{"compound": "Rh2Si", "space_group": "Pnma, #62", "system": "off-center O_Rh, the 4c Rh site whose nearest neighbor is Si at 2.47 Å", "method": "RPBE", "remark": "not checked against measurements", "formation energy relative to the most stable O site in the extreme Rh-rich limit, where a native defect has zero formation energy [eV]": 0.91, "formation energy relative to the most stable O site in the extreme Si-rich limit, where a native defect has zero formation energy [eV]": 0.10, "ΔEf relative to the most stable O site (midpoint chemical potentials) [eV]": 0.10}